When the reaction MoI4(g) + 3 SiH4(g) → MoSi2(s) + SiI4(g) + 6 H2(g) is calculated with rev-vdW-DF2 (remark: this method missed its lab check, putting depositions too far uphill), the electronic energy change of the reaction, ΔE is -3.53 eV, the Δ_rG at 200 °C, p_i = 1 bar for every gas is -4.90 eV, the Δ_rG at 300 °C, p_i = 1 bar for every gas is -5.15 eV and the Δ_rG at 400 °C, p_i = 1 bar for every gas is -5.41 eV.